Simulation summary

The reaction O-H* + Hf(MeCp)2Me(OMe) → O-Hf(MeCp)2Me* + MeOH (Hf(MeCp)2Me(OMe) = methoxo(methyl)bis(methylcyclopentadienyl)hafnium) at a full inhibitor layer of acetic acid (bound by AcOH + OH* → C2H3O2* + H2O; 3.4 per nm²), less one molecule per cell, on amorphous SiO2 film surface with an areal OH density of 4.1/nm² (1.45 nm² cell) was studied in optB88-vdW//r2SCAN+rVV10 (remark: not checked against measurements; one patch of a glass that a learned potential made; the slab has a lower form), where its E_TS − E(separated reactants) equals -0.47 eV, its transition-state energy relative to the adsorbed state equals 0.87 eV, its change in transition-state energy due to the inhibitor (inhibited − uninhibited, most favorable site on each) equals 0.70 eV, its reaction energy from the separated reactants to the adsorbed products equals -0.69 eV and its ΔE_rxn (separated reactants → separated products) equals -0.73 eV.
Within rev-vdW-DF2//r2SCAN+rVV10, the reaction MoOF4 → MoOF4* (in which the surface's Si-H bond parts) on Si(100)-(2×1) with two H per dimer, one on each dimer atom (1.18 nm² cell) (remark: r2SCAN+rVV10 missed its lab check on barriers; a higher saddle may lie on the way; a spin crossing wasn't calculated; its electronic state is in doubt; the path was followed in a higher electronic state) is found to have an E_TS − E(separated reactants) of 0.89 eV.
Within r2SCAN+rVV10, the reaction Hf(NMe2)4 → Hf(NMe2)3* + NMe2* (Hf(NMe2)4 = tetrakis(dimethylamido)hafnium) at a full inhibitor layer of 3-hexyne (bound by hexyne → C6H9* + ½ H2; 3.3 per nm²) on bare (110) face of molybdenum (1.54 nm² cell) (remark: not checked against measurements; a structure isn't fully relaxed; from a constrained structure, not a true saddle) is found to have an E_TS − E(separated reactants) of 2.69 eV, a transition-state energy relative to the adsorbed state of 3.45 eV and a change in transition-state energy due to the inhibitor (inhibited − uninhibited, most favorable site on each) of 5.89 eV.
Within optB88-vdW//r2SCAN+rVV10, the reaction Mo(NtBu)2(NMe2)2 → Mo(NtBu)2(NMe2)* + NMe2* (Mo(NtBu)2(NMe2)2 = bis(tert-butylimido)bis(dimethylamido)molybdenum) at a full inhibitor layer of trimethoxy(propyl)silane (bound by Si(nPr)(OMe)3 → SiC5H13O2* + CH2O* + ½ H2; 2.0 per nm²), less one molecule per cell, on bare W(110) (1.48 nm² cell) (remark: not checked against measurements; a higher saddle may lie on the way; an unconfirmed saddle; the reference layer relaxed to a lower form) is found to have an E_TS − E(separated reactants) of -1.13 eV, a transition-state energy relative to the adsorbed state of 0.51 eV and a change in transition-state energy due to the inhibitor (inhibited − uninhibited, most favorable site on each) of 3.66 eV.
The reaction [C5H7O2]* + Ru(cymene)(chd) → [C5H7O2]Ru(cymene)* + chd (Ru(cymene)(chd) = (1,3-cyclohexadiene)(p-cymene)ruthenium) at a full inhibitor layer of acetylacetone (enol) (bound by Hacac → C5H7O2* + ½ H2; 2.5 per nm²) on bare Ru(0001) (1.57 nm² cell) was studied in rev-vdW-DF2//r2SCAN+rVV10 (remark: not checked against measurements; from a constrained structure, not a true saddle; the products lie above the transition state), where its E_TS − E(separated reactants) equals 1.70 eV.
Within r2SCAN+rVV10, the reaction HfCp2Me2 → C12H15Hf* + H* (by C-H scission; HfCp2Me2 = bis(cyclopentadienyl)dimethylhafnium) on bare (111) face of platinum (1.07 nm² cell) (remark: this method missed its lab check on barriers; its electronic state is in doubt) is found to have an E_TS − E(separated reactants) of -1.96 eV.
Within ωB97M-V//r2SCAN+rVV10, the reaction Ru(EtCp)2 → Ru(EtCp)* + EtCp* (Ru(EtCp)2 = bis(ethylcyclopentadienyl)ruthenium) on bare amorphous Al2O3 (1.11 nm² cell) (remark: r2SCAN+rVV10 missed its lab check on barriers; one patch of a glass that a learned potential made; the saddle covers only part of the step) is found to have an E_TS − E(separated reactants) of 0.69 eV.
The reaction [C4H9S]* + Hf(MeCp)2Me2 → Me* + [C4H9S]Hf(MeCp)2Me (Hf(MeCp)2Me2 = dimethylbis(methylcyclopentadienyl)hafnium) at a full inhibitor layer of butanethiol (bound by BuSH + OH* → C4H9S* + H2O; 3.3 per nm²), less one molecule per cell, on amorphous HfO2 film surface with an areal OH density of 6.7/nm² (1.19 nm² cell) was studied in rev-vdW-DF2//r2SCAN+rVV10 (remark: not checked against measurements; one patch of a glass that a learned potential made), where its E_TS − E(separated reactants) equals 0.59 eV, its transition-state energy relative to the adsorbed state equals 1.41 eV, its reaction energy from the separated reactants to the adsorbed products equals 0.59 eV and its ΔE_rxn (separated reactants → separated products) equals 1.41 eV.
The reaction Si-H + H2S → Si-SH + H2 of one molecule with one Si-H bond in hydrogenated amorphous silicon nitride (SiN:H) with 20% H (modelled as Si44N62H26) (lowest found in a search over such bonds) was studied in r2SCAN+rVV10 (remark: barely checked against measurements; the glass is a bond-switching model; probably about 0.2 eV too low, to judge by coupled cluster on molecules), where its saddle-point energy (isolated molecule + pristine glass taken as zero) equals 1.05 eV.
The reaction O-H* + Ru(EtCp)2 → O-Ru(EtCp)* + EtCpH (Ru(EtCp)2 = bis(ethylcyclopentadienyl)ruthenium) at a full inhibitor layer of acetylacetone (enol) (bound by Hacac + OH* → C5H7O2* + H2O; 2.0 per nm²), less one molecule per cell, on amorphous TiO2 film surface with an areal OH density of 4.1/nm² (1.46 nm² cell) was studied in rev-vdW-DF2//r2SCAN+rVV10 (remark: not checked against measurements; one patch of a glass that a learned potential made), where its E_TS − E(separated reactants) equals 1.48 eV, its transition-state energy relative to the adsorbed state equals 2.34 eV, its change in transition-state energy due to the inhibitor (inhibited − uninhibited, most favorable site on each) equals 1.02 eV, its reaction energy from the separated reactants to the adsorbed products equals 0.25 eV and its ΔE_rxn (separated reactants → separated products) equals 1.27 eV.
The reaction Si-O + HCl → Si-Cl + H-O of one molecule with one Si-O bond in H-free amorphous silicon oxycarbide with 9 at.% C (Si42C10O64 model) (at one 1.65 Å bond picked for a low transition state, with the attacked Si bonded to 3 O and 1 C, and the leaving O to 2 Si at an angle of 92° to the bond) was studied in rev-vdW-DF2 on r2SCAN+rVV10 geometries (remark: barely checked against measurements; the glass is a bond-switching model; probably about 0.2 eV too low, to judge by coupled cluster on molecules; the highest of 2 saddles), where its saddle-point energy (isolated molecule + pristine glass taken as zero) equals 0.11 eV and its barrier to reaction from the molecule's energetically most favourable state beside the bond equals 0.62 eV.
Within optB88-vdW//r2SCAN+rVV10, the reaction O-H* + HfCl4 → O-HfCl3* + HCl at a full inhibitor layer of butylphosphonic acid (bound by BuPO3H2 + OH* → PC4H10O3* + H2O; 4.5 per nm²), less one molecule per cell, on hydroxylated monoclinic ZrO2(-111), with 4.5 bridging OH per nm² (1.33 nm² cell) (remark: not checked against measurements; from a constrained structure, not a true saddle; the reference layer relaxed to a lower form; the true top may be higher) is found to have an E_TS − E(separated reactants) of 0.19 eV, a transition-state energy relative to the adsorbed state of 0.90 eV and a change in transition-state energy due to the inhibitor (inhibited − uninhibited, most favorable site on each) of 2.30 eV.
The reaction [C2H3O2]* + Ru(dmpd)2 → dmpd* + [C2H3O2]Ru(dmpd) (Ru(dmpd)2 = bis(2,4-dimethylpentadienyl)ruthenium) at a full inhibitor layer of acetic acid (bound by AcOH + NH2* → C2H3O2* + NH3; 4.3 per nm²) on amorphous Si3N4 film surface with NH2 and NH site densities of 4.3 and 4.3 nm⁻², respectively (1.16 nm² cell) was studied in optB88-vdW//r2SCAN+rVV10 (remark: not checked against measurements; from a constrained structure, not a true saddle; its edge-sharing tetrahedra may be unusually reactive; one patch of a glass that a learned potential made; the slab has a lower form), where its E_TS − E(separated reactants) equals 4.55 eV and its transition-state energy relative to the adsorbed state equals 5.58 eV.
The reaction HfCl4 → HfCl3* + Cl* at a full inhibitor layer of butanethiol (bound by BuSH → C4H9S* + ½ H2; 6.1 per nm²) on bare Co(0001) (1.47 nm² cell) was studied in optB88-vdW//r2SCAN+rVV10 (remark: not checked against measurements; an inhibitor lifts off the surface, over an unknown barrier; from a constrained structure, not a true saddle; includes a rearrangement of the surface), where its E_TS − E(separated reactants) equals 1.97 eV, its transition-state energy relative to the adsorbed state equals 2.37 eV and its change in transition-state energy due to the inhibitor (inhibited − uninhibited, most favorable site on each) equals 3.72 eV.
The reaction HfCl4 → HfCl3* + Cl* at a full inhibitor layer of 1-octanethiol (bound by OctSH → C8H17S* + ½ H2; 6.1 per nm²) on bare Cu(111) (1.48 nm² cell) was studied in rev-vdW-DF2//r2SCAN+rVV10 (remark: not checked against measurements; from a constrained structure, not a true saddle; the inhibitors move aside, over an unknown barrier), where its E_TS − E(separated reactants) equals 3.30 eV, its transition-state energy relative to the adsorbed state equals 3.59 eV and its change in transition-state energy due to the inhibitor (inhibited − uninhibited, most favorable site on each) equals 3.94 eV.
The reaction Si-C + H2 → Si-H + H-C of one molecule with one Si-C bond in hydrogenated amorphous silicon carbonitride (SiCN:H) with 39% H (modelled as Si36N22C28H54) (at one 1.92 Å bond picked as typical, with the attacked Si bonded to 2 N and 2 C, and the leaving C to 4 Si at angles of 98°, 106° and 108° to the bond) was studied in PBE0-D3(BJ) on r2SCAN+rVV10 geometries (remark: barely checked against measurements; the glass is a bond-switching model; other bonds change too; probably about 0.2 eV too low, to judge by coupled cluster on molecules), where its saddle-point energy (isolated molecule + pristine glass taken as zero) equals 3.36 eV and its barrier to reaction from the molecule's energetically most favourable state beside the bond equals 3.49 eV.
Within r2SCAN on r2SCAN+rVV10 geometries, the reaction Hf-O + HCl → Hf-Cl + H-O of one molecule with one Hf-O bond in glassy HfSiO4 (at one 2.16 Å bond picked as typical, with the attacked Hf bonded to 7 O, and the leaving O to 1 Si and 2 Hf at angles of 91° and 137° to the bond) (remark: barely checked against measurements; a learned potential made the glass; probably about 0.2 eV too low, to judge by coupled cluster on molecules; the search is unsure in glasses with a metal; the attacked bond doesn't fully break) is found to have a saddle-point energy (isolated molecule + pristine glass taken as zero) of 0.75 eV and a barrier to reaction from the molecule's energetically most favourable state beside the bond of 0.43 eV.
Within r2SCAN+rVV10, the reaction Ru(tmm)(CO)3 → Ru(tmm)(CO)2* + CO (Ru(tmm)(CO)3 = tricarbonyl(trimethylenemethane)ruthenium) at a full inhibitor layer of trimethoxy(propyl)silane (bound by Si(nPr)(OMe)3 + H* → SiC5H13O2* + CH4O; 1.8 per nm²), less one molecule per cell, on TiN(111) surface with a full O monolayer at bulk-continuation N sites, one in three O present as O-H (1.62 nm² cell) (remark: not checked against measurements; a spectator ligand has slipped on or left its metal; from a constrained structure, not a true saddle; other bonds change too; the top may be a constrained point on the way into the layer) is found to have an E_TS − E(separated reactants) of 1.35 eV, a transition-state energy relative to the adsorbed state of 2.18 eV and a change in transition-state energy due to the inhibitor (inhibited − uninhibited, most favorable site on each) of 0.26 eV.
The reaction O-[C3H9Si]* + MoCl5 → O-MoCl4* + [C3H9Si]Cl at a full inhibitor layer of (dimethylamino)trimethylsilane (bound by SiMe3(NMe2) + H* → SiC3H9* + C2H7N; 2.5 per nm²), less one molecule per cell, on model Ru native oxide: disordered RuO2 overlayer on Ru(0001), 3.8 OH per nm² (1.57 nm² cell) was studied in optB88-vdW//r2SCAN+rVV10 (remark: not checked against measurements; a surface atom is drawn up, over an unknown barrier; an unconfirmed saddle; its electronic state is in doubt; one patch of a glass that a learned potential made; other bonds change too), where its E_TS − E(separated reactants) equals 0.61 eV and its transition-state energy relative to the adsorbed state equals 2.37 eV.
The reaction P=O + H2O → P(OH)-OH of one molecule with one P=O bond in borophosphosilicate glass with a 3:2:14 molar ratio of boron to phosphorus to silicon (model composition Si28B6P4O75) (at one 1.46 Å bond picked for a low product, with the attacked P bonded to 4 O, and the double bond's O to 1 P) was studied in r2SCAN+rVV10 (remark: barely checked against measurements; the glass is a bond-switching model; probably about 0.2 eV too low, to judge by coupled cluster on molecules), where its saddle-point energy (isolated molecule + pristine glass taken as zero) equals 1.40 eV.
Within optB88-vdW//r2SCAN+rVV10, the reaction [C5H13O2Si]* + Ru(tmm)(CO)3 → [C5H13O2Si]Ru(tmm)(CO)2* + CO (Ru(tmm)(CO)3 = tricarbonyl(trimethylenemethane)ruthenium) at a full inhibitor layer of trimethoxy(propyl)silane (bound by Si(nPr)(OMe)3 + H* → SiC5H13O2* + CH4O; 2.0 per nm²) on amorphous WO3 with 4.1 × 10¹⁴ OH/cm² (model of W native oxide) (1.46 nm² cell) (remark: not checked against measurements; an unconfirmed saddle; one patch of a glass that a learned potential made) is found to have an E_TS − E(separated reactants) of 1.19 eV and a transition-state energy relative to the adsorbed state of 1.92 eV.
The reaction Si-CH3 + H2 → Si-H + CH4 of one molecule with one Si-CH3 bond in low-k organosilicate glass (SiCOH) with a 2:3 CH3:Si ratio (Si27C18O45H54 supercell) (lowest found in a search over such bonds) was studied in PBE0-D3(BJ) on r2SCAN+rVV10 geometries (remark: barely checked against measurements; the glass is a bond-switching model; probably about 0.2 eV too low, to judge by coupled cluster on molecules), where its saddle-point energy (isolated molecule + pristine glass taken as zero) equals 2.83 eV.